[HSE06-D3(BJ)//r2SCAN+rVV10 with a ωB97M-V cluster correction] β-Si3N4(0001) with 6.0 × 10¹⁴ NH2/cm² and 6.0 × 10¹⁴ NH/cm², etch step (*N)2(*NH)SiF + NH3(g) → (*N)2SiF(NH2)···*NH2 (NH3 adding across the Si-N back bond (to *NH)), 1.50 nm² cell (remark: not checked against measurements): energy of adsorption before reaction (negative = favourable) = -0.33 eV, energy change on forming the product from the separated reactants = 1.36 eV
[rev-vdW-DF2//r2SCAN+rVV10] Si(100)-(2×1) surface with every surface dimer terminated by one H per atom, etch step (*Si)2(*SiH)SiF + HCl(g) → (*Si)(*SiH)SiClF + *SiH (HCl breaking the Si-Si back bond), 1.18 nm² cell (remark: not checked against measurements): adsorption energy of the reactant in the initial state, negative when bound = -0.25 eV, energy of the product relative to the separated reactants = -0.39 eV
[rev-vdW-DF2//r2SCAN+rVV10] hydroxylated α-cristobalite SiO2(101) with 4.9 single silanols per nm², etch step H(g) → H (on its neighbour O), with none of the surface's bonds parted (the first reaction of H• near the Si-O back bond of (*O)2(*S)SiF; S in place of one of the site's O neighbours), 1.63 nm² cell (remark: not checked against measurements): adsorption energy of the reactant in the initial state, negative when bound = -0.08 eV, energy of the product relative to the separated reactants = 0.52 eV
[HSE06-D3(BJ)//r2SCAN+rVV10] otherwise H-covered Si(001)-2×1, reaction SiH2Cl2(g) → SiH2Cl* + Cl* (dissociative adsorption; SiH2Cl goes to the Ge atom and Cl to the Si atom) at the two atoms of one dimer (bare Si and bare Ge), 2.36 nm² cell (remark: not checked against measurements): ΔE_ads before reaction (negative if bound) = -0.56 eV, E(product) − E(separated reactants) = -2.27 eV